Calculations on ThO2 [Fm-3m] (at 9 GPa) with HSE06+BSE (remark: doubtful) yield a lowest direct exciton binding energy of 0.499 eV and a n at 589 nm including e–h interaction of 2.193. Experiment gives ThO2 (Fm-3m) at ambient pressure a refractive index of 2.2 (visible spectrum).

Calculations on ordered Sr₀.₅Ca₀.₅NbB₄ [Immm] with HSEsol yield a DOS near EF (about ±0.4 eV) of 0.238 states/eV per atom.

With LDA, we obtain for HRbS [P2₁/m] a cell volume per atom of 23.5 Å³ per atom.

With r²SCAN, we obtain for AgCu [Pm3̄m] a volumetric mass density of 9.896 g/cm³, an average nearest-neighbor distance ⟨dNN⟩ of 2.653 angstrom, a cell parameter a of 3.064 angstrom and a mean Ag-site bond distance (CN = 8) of 2.653 angstrom. As measured, AgCu (amorphous) has a density of 9.75 g/cm³ (metallic glass).

Calculations on CoFeS₂ [P4̄m2] with PBEsol+SOC yield a DOS near EF (about ±0.4 eV) of 0.547 states/eV per atom.

With N12-SX, we obtain for As₂Ba₂Mg₂O [P6₃/mmc] a theoretical band gap Eg of 1.66 eV.

With r²SCAN+SOC, we obtain for Co₂P₂TiV [P4̄m2] a DOS near EF (about ±0.2 eV) of 0.486 states/eV per atom, a maximum local spin moment of 1.174 μB and a maximum absolute m_orb over all atomic sites of 0.013 μB.

With HSE, we obtain for CaNiSi₂ [P6₃/mmc] (remark: doubtful: it includes the strain energy of another functional's geometry) a ΔEf of -0.57 eV atom⁻¹.

With HSE, we obtain for C₂Mg [P4₂/mnm] (under biaxial strain of -0.8% in the (110) plane) a theoretical band gap Eg of 3.73 eV.

With Stillinger-Weber (force field), we obtain for ordered Hg₀.₂₅Zn₀.₇₅Se [R3m] (remark: without LO-TO splitting) a highest-frequency Γ mode without LO–TO splitting of 329 cm⁻¹.

Calculations on LiSi2P3 [Imm2] with SevenNet-l3i5 (machine-learned potential) yield a lowest optical-branch frequency at the BZ center (negative for an imaginary mode) of 100.2 cm⁻¹.

Calculations on LiSbSe₂ [R3̄m] with r²SCAN yield a cell volume per atom of 23.1 Å³ per atom.

Calculations on half-Heusler CoSbTi (under biaxial strain of +0.75% in the (001) plane) with GGA-PBEsol (remark: doubtful) yield an electron effective mass m* of 2.11 m0.

Calculations on CoAl7 [P2/m] (on the lattice of AgAl7) with PBEsol+DMFT yield a largest local d moment surviving at long times in the paramagnet of 0.266 μB, a maximum equal-time d-shell moment of 1.424 μB and a quasi-particle mass in units of the bare band mass of 1.204.

With AM05, we obtain for 1T-SiTe₂ [P3̄m1] a DOS near EF (about ±0.2 eV) of 0.469 states/eV per atom and a mean Fermi velocity ⟨vF⟩ of 5.266 10⁵ m/s.

Calculations on Zr6GaSb [Pm-3] (on the lattice of Ta6GaSb) with WC yield a DOS near EF (about ±0.2 eV) of 1.253 states/eV per atom.